First-principles data

compound & space group & case & functional & remark & result \\
\hline
wurtzite GaN & - & nearest-neighbor V$_{N}$–Zn$_{Ga}$ pair, spin-polarized, total moment 1 μB at charge state +1 and 0 μB at charge state 0 & r²SCAN & one charge is never the lowest (negative U); from an extrapolated curve; such barriers missed their lab check, and real ones can be far lower & Marcus barrier height for electron trapping at the defect with charge +1 0.49 eV; hole capture barrier from Marcus theory (initial charge state 0) 0.07 eV \\
InGaZnO4 & P2/m & Li on Zn's site next to Li on Zn's site, with its cations ordered, net spin 1 μB at charge -1 and 0 μB at charge -2 & r²SCAN & the pair isn't bound at some charges; the carrier changes its orbital on the way; from an extrapolated curve; such barriers missed their lab check, and real ones can be far lower & Marcus barrier height for electron trapping at the defect with charge -1 0.01 eV; classical hole trapping barrier from configuration-coordinate potential energy curves, defect charge -2 before capture 0.13 eV; hole capture barrier from Marcus theory (initial charge state -2) 0.14 eV \\